Calculated properties

compound  system  method  remark  result
interstitial hydrogen near the GeO2/Ge(001) heterointerface  1.7 Å into the amorphous GeO2 from interface 1, bonded to 1 O at charge +1, bonded to 1 H at charge -1  TASK  one site in one model; shallow levels aren't counted; its rebonding leaves an atom further out short of a bond; the defect moves or rebonds away from this site; its depth differs with its charge  charge state of lowest formation energy over the whole Ge band gap -1 e
unpassivated Ir(111) surface  reaction CoCp(CO)2 → Co(C5H5)(CO)* + CO* (dissociative adsorption), 1.02 nm² cell  RPBE//r2SCAN+rVV10  not checked against measurements; other bonds change too  energy of reaction, from isolated reactants to product -2.17 eV
atomic H adsorbed on chlorinated monoclinic HfO2(-111), with 2.3 terminal Cl and 6.9 bridging Cl per nm²  coverage 0.76 per nm²  r2SCAN+rVV10  -  E_def,surf 1.80 eV; adsorbate-surface interaction energy relative to the deformed fragments -2.65 eV; nonlocal dispersion component of E_ads 0.00 eV; change in zero-point energy upon adsorption 0.21 eV; ω_max of the adsorbate (harmonic) 2315 cm^-1
gas-phase dissociative ionization e⁻ + Rh(OMe) → Rh + OCH3⁺ (rearranged) + 2 e⁻  -  PBE0-D3(BJ)//ωB97X-D3(BJ)  not checked against measurements; a ground state's spin is unsure; an atom's spin-orbit lowering may be too small  thermodynamic threshold (T = 0 K) 9.74 eV